Ga0.1In0.9TaO4 (P2/c), random alloy by DFT (r2SCAN) => volume 11.9 Å³ per atom
Mg2VO4 (#141), (001) slab, terminated by a half-occupied layer of Mg2O4 over V and Mg2O4 by r2SCAN+U => outer atoms move out from slab middle (Mg) -0.63 Å, outer atoms move out from slab middle (O) 0.11 Å
BaGe5 (#74), (011) slab, terminated by Ge over Ge and Ge by DFT (r2SCAN) => outer atoms move out from slab middle (Ge) -0.54 Å
Ca3Ga2P4 (#15), substitutional Si on the Ga site (Si(Ga)), in the growth that favours it most by r2SCAN with HSE06 band edges => formation energy with Fermi level in mid gap 0.68 eV
diopside-type CaMgGe2O6, (110) slab, terminated by O over Mg, from the bulk band edges by hybrid DFT (HSE06) => ionization potential 8.46 eV
HfNbGaC (#164), (10-11) slab, terminated by Hf over C by DFT (r2SCAN) => work function 3.72 eV
Mn4Ta2O9 (P-3c1) by r2SCAN+U => nearest neighbours (Ta–O) 1.90 Å, nearest neighbours (Mn–O) 2.09 Å
MoS2, migration of the H interstitial, bulk 2H, singly negative by DFT (r2SCAN) (remark: this method missed its lab check) => migration barrier (within the (0 0 1) plane) 0.29 eV
Mg2HgCdS4 (#121), (001) slab, terminated by a half-occupied layer of HgCd over 2 S, from the bulk band edges by hybrid DFT (HSE06) => electron affinity 4.25 eV
Cu2ZnSn0.75Ge0.25S4 (Pmn21), random alloy by hybrid DFT (HSE06) => calculated band gap 1.34 eV
La2RuRh3As4 (#115), (001) slab, terminated by As over RuRh by DFT (r2SCAN) => work function 4.61 eV
YbIr2 (Fd-3m) by DFT (r2SCAN) => states at Fermi level with spin-orbit coupling 2.89 per eV per atom